GGA-PBEsol run on SnGe2O6 (space group P-31m) finished: lowest optical phonon at the zone centre (negative if imaginary) = 164.1 cm⁻¹
PET-OMat-S (machine-learned potential) run on AuCuAgSn (space group Ama2) finished: lowest optical phonon at the zone centre (negative if imaginary) = 40.98 cm⁻¹
PET-MAD-S 1.6 (machine-learned potential) run on Mg4CdHgCu2Se8 (space group Pm) finished: lowest optical phonon at the zone centre (negative if imaginary) = 18.58 cm⁻¹
MACE-MPA-0 (machine-learned potential) run on RuNiPtGa (space group F-43m) finished: lowest optical phonon at the zone centre (negative if imaginary) = 136.6 cm⁻¹
PET-OMat-S (machine-learned potential) run on Co3Ni2 (space group P4/mmm) finished: lowest optical phonon at the zone centre (negative if imaginary) = 69.96 cm⁻¹
MACE-MPA-0 (machine-learned potential) run on TaNb2W4Cr (space group R-3m) finished: lowest optical phonon at the zone centre (negative if imaginary) = 113.6 cm⁻¹
PBEsol+D3(BJ) run on CS14 (space group R-3m), at 3 GPa finished: lowest optical phonon at the zone centre (negative if imaginary) = 46.16 cm⁻¹
GGA-PBEsol run on GaBN2 (space group P3m1), ε_biax = +2% in the (0001) plane finished: lowest optical phonon at the zone centre (negative if imaginary) = 256.7 cm⁻¹, mean electronic relative permittivity = 5.482, long-wavelength refractive index (mean over directions) = 2.341, birefringence (extraordinary less ordinary index) = 0.034
GGA-PBEsol run on La3NiN3 (space group P4/mmm) finished: lowest optical phonon at the zone centre (negative if imaginary) = 77.48 cm⁻¹
GGA-PBEsol run on TaCu6Al5 (space group Cmmm) finished: lowest optical phonon at the zone centre (negative if imaginary) = 44.03 cm⁻¹
GGA-PBEsol run on RbNa5As2 (space group P3m1) finished: lowest optical phonon at the zone centre (negative if imaginary) = 49.69 cm⁻¹
GGA-PBEsol run on Sc2Sn2O7 (space group C2/m) finished: lowest optical phonon at the zone centre (negative if imaginary) = -85.03 cm⁻¹